DFT results

crystal & functional & remark & result \\
\hline
glassy SiMgOxNy (Si:Mg = 59:41, O:N = 58:42) & r2SCAN meta-GGA & a learned potential made the glass & total dielectric constant (electronic + ionic) 8.57 \\
amorphous B77C23 at 1.886 g/cm³ & r2SCAN+rVV10 & a learned potential made the glass & modulus of elasticity in tension 208 GPa; average atomic coordination 4.80; average bond length 1.727 Å; energy of formation ΔEf 0.394 eV atom⁻¹; hydrostatic pressure -6.0 GPa \\
glassy SiScOxNy (Si:Sc = 86:14, O:N = 88:12) & r2SCAN meta-GGA & a learned potential made the glass & per-atom formation energy -2.723 eV atom⁻¹ \\
glassy In₀.₅₈Ga₀.₂₈W₀.₁₄O₁.₇₁ & r2SCAN+rVV10 & a learned potential made the glass & density ρ 6.523 g/cm^3; modulus of elasticity in tension 98.6 GPa; average cation CN 5.29; average bond length 2.048 Å; energy of formation ΔEf -1.93 eV atom⁻¹ \\
amorphous B51N35C14 at 2.341 g/cm³ & r2SCAN with HSE06's shift & a learned potential made the glass; this method failed a lab check: refractive index & refractive index at a wavelength of 633 nm 2.378 \\
glassy Zn₀.₃₈Ti₀.₀₅Te₀.₅₇O₁.₆₂ & r2SCAN+rVV10 & a learned potential made the glass & density ρ 5.429 g/cm^3; modulus of elasticity in tension 53.2 GPa; average cation CN 4.19; average bond length 1.962 Å; energy of formation ΔEf -1.38 eV atom⁻¹ \\
amorphous Zn66W18Mg9Ga7 oxide & r2SCAN meta-GGA & a learned potential made the glass & total dielectric constant (electronic + ionic) 12.4 \\
glassy Zn₀.₇₅Sn₀.₁₈Ga₀.₀₇O₁.₂₁₅ & r2SCAN with HSE06's shift & a learned potential made the glass & refractive index at a wavelength of 633 nm 2.063 \\
glassy Te₀.₈Ge₀.₂ & r2SCAN with HSE06's shift & a learned potential made the glass; this method failed a lab check: Tauc gap, between like materials & theoretical Tauc band gap 0.599 eV \\
melt-quenched amorphous B₃₁Co₅₇Fe₁₂ & r2SCAN meta-GGA & a learned potential made the glass & density ρ 7.884 g/cm^3; average atomic coordination 11.9; average bond length 2.354 Å; energy of formation ΔEf -0.0362 eV atom⁻¹ \\
amorphous Sn49Zn44In7 oxide & r2SCAN+rVV10 & a learned potential made the glass & density ρ 6.383 g/cm^3; modulus of elasticity in tension 122 GPa; average cation CN 5.27; average bond length 2.057 Å; energy of formation ΔEf -1.71 eV atom⁻¹ \\
melt-quenched amorphous Ti₂₂Y₄₅Zr₃₃ & r2SCAN meta-GGA & a learned potential made the glass & density ρ 5.110 g/cm^3; average atomic coordination 11.9; average bond length 3.309 Å; energy of formation ΔEf 0.193 eV atom⁻¹ \\